triclinic ordered KAgCdSe1.5S0.5 [P1]; DFT (PBEsol); electron band mass: 0.32 m_e
MgHgS2 [C2/m]; r2SCAN-L; electron band mass: 0.45 m_e
trigonal RbMgAsCl6 [P312]; r2SCAN+rVV10; electron band mass: 1.51 m_e
SrCd2O3 [Immm]; r2SCAN+D4; electron band mass: 0.24 m_e
trigonal SrCa2Sb2 (strontium calcium antimonide) [P-3m1]; r2SCAN meta-GGA; electron band mass: 0.60 m_e
KAu3S2 [P-3m1]; r2SCAN meta-GGA (remark: doubtful: two programs disagree under PBEsol); electron band mass: 0.38 m_e
rhombohedral RbLaSeTe [R3m]; DFT (PBEsol); electron band mass: 0.58 m_e
PdO2 [R-3m]; rVV10; electron band mass: 0.78 m_e